{"formula": "amorphous Al2O3 with 7.2 OH per nm²", "case": "MoO2Cl2 adsorbed on a full inhibitor layer of phenol (bound by phenol + OH* → C6H5O* + H2O; 3.6 per nm²), 1.11 nm² cell, gas at 10 Pa", "xc": "transition-state theory on HSE06-D3(BJ)//r²SCAN+rVV10", "remark": "not checked against measurements; one patch of a glass that a learned potential made; the slab has a lower form; with estimated vibrations", "log10 of the equilibrium site occupancy (fraction of sites) by the intact molecule at 400 °C, neglecting reactions": -8.1}
{"formula": "amorphous HfO2 with 6.7 OH/nm²", "case": "reaction O-H* + HfI4 → O-HfI3* + HI at a full inhibitor layer of butylphosphonic acid (bound by BuPO3H2 + OH* → PC4H10O3* + H2O; 3.3 per nm²), less one molecule per cell,, 1.19 nm² slab cell, gas phase at 10 Pa", "xc": "transition-state theory on ωB97M-V//r²SCAN+rVV10", "remark": "not checked against measurements; from a constrained structure, not a true saddle; one patch of a glass that a learned potential made; the products lie above the transition state; with estimated vibrations", "log10[k(250 °C)/s⁻¹] for the adsorbed precursor state reacting": 2.2}
{"formula": "adsorbate-free Ru (0001) facet", "case": "O atom (in CH2O; bonded to C, and to 2 Ru of the surface) of the adsorbed product of the step OMe* → H2C=O* + H* (earlier: OMe is adsorbed alone), adsorption density 0.99 nm⁻²", "xc": "r²SCAN ΔSCF on r²SCAN+rVV10 geometries", "remark": "not checked against measurements; the product may have lower forms", "core-level O 1s binding-energy shift (relative to O bonded to H and C in gaseous MeOH, after adding the adsorbate-free surface's work function) [eV]": -3.46, "initial-state part of the O 1s shift (relative to O bonded to H and C in gaseous MeOH, after adding the adsorbate-free surface's work function) [eV]": 1.71, "final-state (screening) part of the O 1s shift (relative to O bonded to H and C in gaseous MeOH, after adding the adsorbate-free surface's work function) [eV]": -5.17}
{"formula": "(Y, Nb) co-doped monoclinic HfO2 (P21/c) with 6.25% Y and 6.25% Nb on the cation sites", "case": "epitaxial constraint: polar phase (001), biaxial strain 0%, orientation of lowest energy for this phase, 1 SQS, Hf28Y2Nb2O64", "xc": "DFT-PBEsol", "remark": "not checked against measurements", "pseudocubic short-axis length [Å]": 5.029, "intermediate pseudocubic lattice constant [Å]": 5.236, "longest pseudocubic lattice parameter [Å]": 5.268}